- Bi6Cd3Te2Cl8 (#12): HSE06 hybrid DFT calculated E_g 1.26 eV